Simulation summary

Compound & Space group & System & Theory & Result \\
\hline
Y$_{2}$Pt$_{4}$ZnAl$_{3}$ & P$\bar{4}$m2 & - & r2SCAN & N(E) within ~0.2 eV of E$_{F}$ 0.461 states/eV per atom \\
Ba2IrAu & R3m & - & PBEsol & N(E) within ~0.2 eV of E$_{F}$ 0.663 states/eV per atom; mean magnitude of the group velocity on the Fermi surface 2.397 10⁵ m/s \\
MgY$_{2}$ & I4/mmm & (100) plane strained biaxially by +0.75% & mTASK & N(E) within ~0.2 eV of E$_{F}$ 0.822 states/eV per atom; mean magnitude of the group velocity on the Fermi surface 3.085 10⁵ m/s \\
Ti$_{3}$Ru & Fm$\bar{3}$m & P = 10 GPa & PBEsol & N(E) within ~0.2 eV of E$_{F}$ 1.642 states/eV per atom; mean magnitude of the group velocity on the Fermi surface 3.334 10⁵ m/s; largest atomic spin magnetic moment 0.000 μ_B \\
delta′-niobium nitride & P6$_{3}$/mmc & under +1.12% shear between [0001] and [1$\bar{1}$00] & r²SCAN-L & N(E) within ~0.2 eV of E$_{F}$ 0.193 states/eV per atom; mean magnitude of the group velocity on the Fermi surface 4.229 10⁵ m/s; total energy per atom referenced to zero strain 0.847 meV atom⁻¹; τ 2.251 GPa \\
Y2PdMn3Sn4 & P-4m2 & on the lattice of Y2PdMn3Ga4 & AM05 & N(E) within ~0.2 eV of E$_{F}$ 1.236 states/eV per atom; spin polarization near the Fermi level -56.49 %; largest atomic spin magnetic moment 3.178 μ_B \\
AlMo$_{5}$ & Cmmm & (010) plane strained biaxially by +0.75% & HSEsol & N(E) within ~0.2 eV of E$_{F}$ 0.642 states/eV per atom; total energy per atom referenced to zero strain 2.209 meV atom⁻¹; average in-plane stress (σ$_{xx}$ + σ$_{yy}$)/2 (tensile > 0) 3.017 GPa \\
Hf$_{3}$S$_{4}$Te$_{2}$ & C2/m & - & rVV10 & N(E) within ~0.2 eV of E$_{F}$ 0.159 states/eV per atom \\
NbPd$_{2}$ & Immm & - & HSE06 & N(E) within ~0.2 eV of E$_{F}$ 0.482 states/eV per atom; mean magnitude of the group velocity on the Fermi surface 6.765 10⁵ m/s \\
Ta$_{2}$Mn & I4/mmm & - & AM05 & N(E) within ~0.2 eV of E$_{F}$ 0.392 states/eV per atom; mean magnitude of the group velocity on the Fermi surface 6.184 10⁵ m/s \\
In$_{2}$GaP$_{2}$As & I4mm & - & PBEsol & N(E) within ~0.2 eV of E$_{F}$ 0.515 states/eV per atom \\
ScRhIn$_{5}$ & P4/mmm & - & r2SCAN & N(E) within ~0.2 eV of E$_{F}$ 0.299 states/eV per atom \\